Calculated properties

Formula; Case; Functional; Remark; Result
amorphous InGaZnO4; "In atom (bonded to 5 O; to 4 O without the defect; 3.84 Å from the defect) at an O vacancy holding two H (charge 0; as two H on metals; the missing O was bonded to 3 In and 1 Zn; nearest metals Zn at 1.9 Å, In at 2.2 Å, In at 2.2 Å, In at 2.3 Å and Zn at 3.0 Å)"; HSE06 on r²SCAN geometries; "such values missed their lab check, which had only other elements; a learned potential made the glass; the sign means little, as η is near 1"; quadrupole coupling C_Q of ¹¹⁵In -284 MHz
OH-terminated α-cristobalite SiO2(101), 4.9 single SiOH/nm²; "reaction O-Hf(MeCp)2(OMe)* + H2S → O-Hf(MeCp)2(SH)* + MeOH (co-reactant's ligand exchange; following O-H* + Hf(MeCp)2Me(OMe) → O-Hf(MeCp)2(OMe)* + CH4; the grafted Hf is bonded to one O of the surface), surface cell area 1.63 nm²"; transition-state theory on ωB97M-V//r²SCAN+rVV10; "r2SCAN+rVV10 missed its lab check on barriers; a higher saddle may lie on the way"; "log10 of the rate constant of crossing the barrier in s⁻¹ (from the adsorbed state, 300 °C) 1.8; log10 of the rate constant of crossing the barrier in s⁻¹ (from the adsorbed state, 400 °C) 3.3"